A (111)-oriented surface of AuCu3-type TmPt3 (film thickness 4.7 Å) was studied in LDA (VWN) (remark: doubtful), where its density of states N(E) averaged over approximately EF ± 0.2 eV equals 4.401 states/eV per atom. ordered Ta0.5Nb0.5Sn2 [No. 140] was studied in PBEsol, where its density of states N(E) averaged over approximately EF ± 0.4 eV equals 0.576 states/eV per atom. Ba2MgAu6Si [No. 166] was studied in r2SCAN+SOC, where its density of states N(E) averaged over approximately EF ± 0.4 eV equals 0.387 states/eV per atom. A neutral Cu vacancy in Pd5Cu2Sb [C2/m] (32-atom cell) was studied in r2SCAN, where its density of states N(E) averaged over approximately EF ± 0.4 eV equals 0.392 states/eV per atom. Mg on the Mn site (Mg_Mn) in Mn2Fe2Co [No. 139] (substituted fraction x = 1/10) was studied in r2SCAN (remark: doubtful), where its substitution energy E_sub equals -1.0 eV. Within PBEsol, a (11-20)-oriented surface of AlB2 [No. 191] (film thickness 4.5 Å) (remark: doubtful) is found to have an electron work function of 5.0 eV. Within rVV10, a sheet of TiV2Se6 [C2/m] (2 layers) is found to have a net magnetic moment μ of 0.2 μ_B/atom. Within rVV10, GaBNP [No. 12] is found to have an atomic volume of 14 A^3/atom. Within MS-PBEl, the (110) surface of LaYAgCu [F-43m] (10.2 Å film) is found to have an electron work function of 2.8 eV. Within MACE-MPA-0 (machine-learned potential), Ti3NbCo2 [No. 123] is found to have an elastic tensor component C44 of 48.55 GPa, a Voigt-Reuss-Hill Poisson ratio ν_VRH of 0.415, a polycrystalline longitudinal sound velocity of 5.373 km/s, a polycrystalline transverse sound velocity of 2.045 km/s and a Debye temperature (elastic) of 282.2 K. Within HSE06, a neutral S antisite on the Se site (S_Se) in MgZn5S5Se [No. 160] (supercell size: 48 atoms) is found to have a calculated largest gap near EF of 2.855 eV and a calculated E_gap (HOMO-LUMO) of 2.855 eV. Sc4Al2As5Se [No. 1] was studied in HISS, where its density of states N(E) averaged over approximately EF ± 0.4 eV equals 0.265 states/eV per atom and its mixing energy relative to Sc6As5Se and Al6As5Se in the C2/m structure equals 88.74 meV per atom. Ga substituting for Co (site 2 of 3) in Co5Ni6Cu [Cmmm] (1 in 15) was studied in PBEsol, where its density of states N(E) averaged over approximately EF ± 0.4 eV equals 1.099 states/eV per atom, its spin polarisation near the Fermi level equals -66.26 %, its net spin magnetic moment per cell equals 34 Bohr magnetons and its largest atomic spin magnetic moment equals 1.749 Bohr magnetons. Within r2SCAN, Ti on the Sc site (Ti_Sc) (site 1 of 3) in Sc3ZrGe2C2 [No. 156] (substituted fraction x = 1/12) is found to have a density of states N(E) averaged over approximately EF ± 0.4 eV of 0.250 states/eV per atom. Within HSE06, neutral interstitial O (O_i) in Y6In2O [No. 225] (supercell size: 36 atoms) is found to have a density of states N(E) averaged over approximately EF ± 0.4 eV of 0.709 states/eV per atom. Within r2SCAN+rVV10+SOC, a (110)-oriented surface of AuCuSi [No. 216] (film thickness 8.1 Å) (remark: doubtful) is found to have a density of states N(E) averaged over approximately EF ± 0.2 eV of 0.268 states/eV per atom.